| Compound | Space group | Case | Functional | Remark | ⁷⁵As NQCC [MHz] | net spin within the atom's Voronoi cell [electrons] |
|---|---|---|---|---|---|---|
| zinc-blende GaAs | F-43m | vacancy of Ga, charge -2, spin 1/2, about C3v symmetry, nucleus: As with 4 Ga at 2.45 to 2.48 Å, 4.03 Å from the atom with the most spin, mean of 3 alike | PBEsol on HSE06 geometries | sensitive to the k-mesh | 6.31 | 0.040 |